First-principles data

junction of two B20-phase CoSi(001) electrodes separated by a layer of O with an areal density of 7.8 atoms nm⁻², layers listed bottom to top, close-packed directions aligned; r²SCAN + Landauer transport (remark: this method missed its lab check on sharp joins of pure metals; an idealized interface; sensitive to the cell, as the crystal has few channels; a lower structure may exist); spin-up resistance-area product: 93.1 fΩ m²; spin-down specific resistance: 795 fΩ m²
Mn at the Σ7 (111) twist grain boundary in fcc Cu, substitutional solute on the Cu site, 2.58 atoms nm⁻²; PBEsol + Landauer transport (remark: the same calculation in r2SCAN missed its lab check on pure metals' clean boundaries; the solute changed the boundary's structure; the functionals differ widely on the added resistance; what a magnetic solute adds depends strongly on the functional; may not be converged); spin-up resistance-area product: 0.266 fΩ m²; spin-down specific resistance: 0.575 fΩ m²
Mn at the Σ3 (111)[1-10] symmetric tilt grain boundary (coherent twin) in fcc Rh, substituting for Rh, 1.33 solute atoms per nm²; PBEsol + Landauer transport (remark: the same calculation in r2SCAN missed its lab check on pure metals' clean boundaries; what a magnetic solute adds depends strongly on the functional; may not be converged); spin-up resistance-area product: 0.193 fΩ m²; spin-down specific resistance: 0.288 fΩ m²
Co at the (11-23)[1-100] symmetric tilt grain boundary in hcp Ru, substituting for Ru, 1.21 solute atoms per nm²; r²SCAN + Landauer transport (remark: this method missed its lab check on pure metals' clean boundaries; what a magnetic solute adds depends strongly on the functional; the functionals differ on the solute's moment; may not be converged); spin-up resistance-area product: 1.30 fΩ m²; spin-down specific resistance: 1.33 fΩ m²
Σ13 (510)[001] symmetric tilt grain boundary in CsCl-type RuAl; LDA + Landauer transport (remark: the same calculation in r2SCAN missed its lab check on pure metals' clean boundaries; its magnetic state is unsure); spin-up resistance-area product: 1.21 fΩ m²; spin-down specific resistance: 1.21 fΩ m²